First-principles data

1. t-phase (P42/nmc) Hf0.5Zr0.5O2 with Gd and Ge dopants on 6.25% and 3.12% of the cation sites and compensating vacancies on 1.56% of the O sublattice, stress-free, one quasi-random Zr15Hf14Gd2GeO63 cell: r2SCAN+rVV10 Born effective charge Z* of Gd (average) 4.06 e, Born effective charge Z* of Hf (average) 5.29 e, Born effective charge Z* of Zr (average) 5.34 e, Born effective charge Z* of Ge (average) 3.84 e, Born effective charge Z* of O (average) -2.64 e